Calculated properties

[DFT-PBEsol] orthorhombic TiZrHfN3 (space group Imm2, No. 44): density of states within about 0.4 eV of the Fermi energy = 0.388 states/eV per atom
[DFT-PBE] hexagonal TiS (titanium monosulfide) (space group P63/mmc, No. 194), (10-10)-oriented surface, 5.6 Å film: density of states within about 0.2 eV of the Fermi energy = 0.651 states/eV per atom
[DFT-PBE] trigonal MnCrTe2 (space group P-3m1, No. 164): lattice parameter along the a axis = 4.175 Å, length of lattice vector c = 5.989 Å, volumetric mass density = 6.650 g/cm3, ⟨dNN⟩ = 2.828 Å, minimum distance between any two atoms = 2.818 Å
[MACE-MPA-0 (machine-learned potential)] monoclinic AlIn2Cu3O6 (space group C2/m, No. 12) (remark: without LO-TO splitting): highest phonon wavenumber at q = 0 (without LO–TO splitting) = 637 cm-1
[DFT-r2SCAN] rhombohedral CuCrSe2 (copper chromium diselenide) (space group R3m, No. 160), (11-20)-oriented surface, 7.4 Å film (remark: doubtful: it includes the strain energy of another functional's geometry): E_surf = 0.6 J/m2
[DFT-PBEsol] zinc-blende magnesium selenide (space group F-43m, No. 216): mean atomic volume = 26 Å3/atom
[PET-OMat-S (machine-learned potential)] RhCo (space group P-6m2), Ni substituting for Co, 1 in 18: substitution energy = 0.0 eV
[DFT-PBE] trigonal Al2InP3 (space group P3m1, No. 156): lattice parameter along the a axis = 3.995 Å, length of lattice vector c = 9.808 Å